Calculated properties

Crystal, Case, Functional, Remark, Result
amorphous SiO2 with 4.1 OH/nm², "reaction BuCCH → C6H9* + H* (by C-H scission, opening one of the surface's Si-O bonds; BuCCH = 1-hexyne), 1.45 nm² cell, gas at 10 Pa", transition-state theory on HSE06-D3(BJ)//r²SCAN+rVV10, "r2SCAN+rVV10 missed its lab check on sticking probabilities; a higher saddle may lie on the way; one patch of a glass that a learned potential made; the product can fall back, so it assumes a further step that takes 1 s; the slab has a lower form; with estimated vibrations", "common logarithm of the net per-site reaction rate in s⁻¹ at 150 °C, competition from other reactions ignored -14.8; common logarithm of the net per-site reaction rate in s⁻¹ at 250 °C, competition from other reactions ignored -12.3; common logarithm of the net per-site reaction rate in s⁻¹ at 350 °C, competition from other reactions ignored -11.8; common logarithm of the net per-site reaction rate in s⁻¹ at 450 °C, competition from other reactions ignored -12.2"
bare TiN(100), "reaction HfCp2Cl2 → C10H9Cl2Hf* + H* (by C-H scission, with the H going to the surface's N; HfCp2Cl2 = dichlorobis(cyclopentadienyl)hafnium), 1.16 nm² cell, gas at 10 Pa", transition-state theory on rev-vdW-DF2//r²SCAN+rVV10, "this method missed its lab check on sticking probabilities; the product can fall back, so it assumes a further step that takes 1 s; with estimated vibrations", "common logarithm of the net per-site reaction rate in s⁻¹ at 150 °C, competition from other reactions ignored -8.6; common logarithm of the net per-site reaction rate in s⁻¹ at 250 °C, competition from other reactions ignored -9.6; common logarithm of the net per-site reaction rate in s⁻¹ at 350 °C, competition from other reactions ignored -10.2; common logarithm of the net per-site reaction rate in s⁻¹ at 450 °C, competition from other reactions ignored -10.6"
amorphous Si3N4 with 4.3 NH2 and 4.3 NH per nm², "reaction [C8H17O3P]H* + MoCl5 → [C8H17O3P]MoCl4* + HCl at a full inhibitor layer of octylphosphonic acid (bound by OctPO3H2 + NH2* → PC8H18O3* + NH3; 4.3 per nm²), 1.16 nm² cell, gas at 10 Pa", transition-state theory on optB88-vdW//r²SCAN+rVV10, "not checked against measurements; a chelated product may be lower; from a constrained structure, not a true saddle; its edge-sharing tetrahedra may be unusually reactive; one patch of a glass that a learned potential made; the products lie above the transition state; the slab has a lower form; with estimated vibrations", "common logarithm of the net per-site reaction rate in s⁻¹ at 250 °C, competition from other reactions ignored -19.1; common logarithm of the net per-site reaction rate in s⁻¹ at 400 °C, competition from other reactions ignored -15.3; common logarithm of the net per-site reaction rate in s⁻¹ at 550 °C, competition from other reactions ignored -12.9"
amorphous Al2O3 with 7.2 OH/nm², "reaction [C5H7O2]* + Hf(NMe2)4 → NMe2* + [C5H7O2]Hf(NMe2)3* (Hf(NMe2)4 = tetrakis(dimethylamido)hafnium) at a full inhibitor layer of acetylacetone (enol) (bound by Hacac + OH* → C5H7O2* + H2O; 3.6 per nm²), 1.11 nm² cell, gas at 10 Pa", transition-state theory on HSE06-D3(BJ)//r²SCAN+rVV10, "not checked against measurements; a higher saddle may lie on the way; from a constrained structure, not a true saddle; one patch of a glass that a learned potential made; the product can fall back, so it assumes a further step that takes 1 s; the slab has a lower form; with estimated vibrations", "common logarithm of the net per-site reaction rate in s⁻¹ at 150 °C, competition from other reactions ignored -21.7; common logarithm of the net per-site reaction rate in s⁻¹ at 250 °C, competition from other reactions ignored -21.1; common logarithm of the net per-site reaction rate in s⁻¹ at 350 °C, competition from other reactions ignored -20.7"
bare copper(111), "reaction [C5H7O2]* + HfI4 → I* + [C5H7O2]HfI3* at a full inhibitor layer of acetylacetone (enol) (bound by Hacac → C5H7O2* + ½ H2; 2.7 per nm²), 1.48 nm² cell, gas at 10 Pa", transition-state theory on optB88-vdW//r²SCAN+rVV10, "not checked against measurements; a product has no bond to the surface, and might desorb; from a constrained structure, not a true saddle; the top may be a constrained point on the way into the layer; with estimated vibrations", "common logarithm of the net per-site reaction rate in s⁻¹ at 150 °C, competition from other reactions ignored 0.6; common logarithm of the net per-site reaction rate in s⁻¹ at 250 °C, competition from other reactions ignored 0.1; common logarithm of the net per-site reaction rate in s⁻¹ at 350 °C, competition from other reactions ignored -0.2"
bare platinum(111), "reaction Ru(tmm)(CO)3 → Ru(tmm)(CO)2* + CO* (Ru(tmm)(CO)3 = tricarbonyl(trimethylenemethane)ruthenium) at a full inhibitor layer of aniline (bound by aniline → aniline*; 1.8 per nm²), less one molecule per cell,, 1.67 nm² cell, gas at 10 Pa", transition-state theory on optB88-vdW//r²SCAN+rVV10, "not checked against measurements; the product can fall back, so it assumes a further step that takes 1 s; with estimated vibrations", "common logarithm of the net per-site reaction rate in s⁻¹ at 150 °C, competition from other reactions ignored 2.1; common logarithm of the net per-site reaction rate in s⁻¹ at 250 °C, competition from other reactions ignored 2.0; common logarithm of the net per-site reaction rate in s⁻¹ at 350 °C, competition from other reactions ignored 1.9"
bare ruthenium(0001), "reaction RuCpEt(CO)2 → Ru(C5H5)Et(CO)* + CO* (RuCpEt(CO)2 = dicarbonyl(cyclopentadienyl)(ethyl)ruthenium), 1.01 nm² cell, gas at 10 Pa", transition-state theory on rev-vdW-DF2//r²SCAN+rVV10, this method missed its lab check on sticking probabilities, "common logarithm of the net per-site reaction rate in s⁻¹ at 150 °C, competition from other reactions ignored 4.2; common logarithm of the net per-site reaction rate in s⁻¹ at 250 °C, competition from other reactions ignored 4.2; common logarithm of the net per-site reaction rate in s⁻¹ at 350 °C, competition from other reactions ignored 4.1; common logarithm of the net per-site reaction rate in s⁻¹ at 450 °C, competition from other reactions ignored 4.1"
bare molybdenum(110), "reaction RuCpEt(CO)2 → C9H9O2Ru* + H* (by C-H scission; RuCpEt(CO)2 = dicarbonyl(cyclopentadienyl)(ethyl)ruthenium), 1.12 nm² cell, gas at 10 Pa", transition-state theory on rev-vdW-DF2//r²SCAN+rVV10, this method missed its lab check on sticking probabilities; with estimated vibrations, "common logarithm of the net per-site reaction rate in s⁻¹ at 150 °C, competition from other reactions ignored 4.2; common logarithm of the net per-site reaction rate in s⁻¹ at 250 °C, competition from other reactions ignored 4.2; common logarithm of the net per-site reaction rate in s⁻¹ at 350 °C, competition from other reactions ignored 4.1; common logarithm of the net per-site reaction rate in s⁻¹ at 450 °C, competition from other reactions ignored 4.1"